First-principles data

According to r2SCAN, a nanosheet of ZnH2O2 has an E_vac − E_CBM of 1.12 eV.
At the PBE level, a nanosheet of ordered MoS1.5Se0.5 (remark: doubtful) shows an E_vac − E_CBM of 4.35 eV.
At the PBE level, a nanosheet of hafnium disulfide (HfS2) shows an E_vac − E_CBM of 5.09 eV.
At the HSE06 level, a nanosheet of TiSn2Se6 (+3% uniaxial strain along the shortest lattice vector) shows an E_vac − E_CBM of 5.53 eV.
According to AM05, a nanosheet of molybdenum disulfide (MoS2) has an E_vac − E_CBM of 4.05 eV.
According to PBEsol, a sheet of WCrO6 (+1% biaxial strain in its plane) (remark: doubtful) has an E_vac − E_CBM of 8.09 eV.
At the r²SCAN+rVV10 level, a nanosheet of ordered PbS0.75Se0.25 (remark: doubtful) shows an E_vac − E_CBM of 3.14 eV.
At the LDA level, a nanosheet of V2MoO8 (+1% uniaxial strain along the shortest lattice vector) (remark: doubtful) shows an E_vac − E_CBM of 7.50 eV.
According to PBE+D3(BJ), a nanosheet of gallium selenide (GaSe) (keeping the GaTe lattice) has an E_vac − E_CBM of 4.41 eV.
According to optB86b-vdW, a nanosheet of tungsten ditelluride (WTe2) (strained -1% along both in-plane axes) has an E_vac − E_CBM of 3.60 eV.
At the SCAN level, a nanosheet of germanium telluride (GeTe) (strained -1.5% along both in-plane axes) shows an E_vac − E_CBM of 3.56 eV.
At the RPBE level, a sheet of W2MoS4Se2 (remark: doubtful) shows an E_vac − E_CBM of 3.96 eV.
At the PBE level, a nanosheet of AuAlSe2 (strained +3% along both in-plane axes) (remark: doubtful) shows an E_vac − E_CBM of 4.70 eV.
At the HSE06@PBE level, a nanosheet of O3Br shows an E_vac − E_CBM of 6.83 eV.
According to PBEsol, a nanosheet of ordered W0.5Mo0.5O3 (strained -1.6% along both in-plane axes) (remark: doubtful) has an E_vac − E_CBM of 8.68 eV.
According to PBE, a sheet of Si3C5 (remark: doubtful) has an E_vac − E_CBM of 4.16 eV.
According to PBEsol, a sheet of Bi5SbSeTe8 has an E_vac − E_CBM of 4.53 eV.
At the HSE06@PBE level, a nanosheet of GeBi2SeTe3 (remark: doubtful: the step to a band edge, which was taken from another method's bands, may not hold here) shows an E_vac − E_CBM of 4.00 eV.
At the TPSS level, a sheet of Sb6STe8 (+2.4% biaxial strain in its plane) shows an E_vac − E_CBM of 4.63 eV.
At the PBE level, a sheet of ZrSn3S8 shows an E_vac − E_CBM of 5.93 eV.
According to revPBE, a nanosheet of ordered W0.5Mo0.5Te2 has an E_vac − E_CBM of 3.68 eV.
At the PBEsol level, a sheet of ZrPtS2Se2 (remark: doubtful) shows an E_vac − E_CBM of 4.99 eV.
According to PBE, a nanosheet of GST124 (GeSb2Te4) (+1% uniaxial strain along the shortest lattice vector) has an E_vac − E_CBM of 4.21 eV.
At the PBE level, a nanosheet of copper(II) fluoride (CuF2) (strained +1.2% along both in-plane axes) shows an E_vac − E_CBM of 6.85 eV.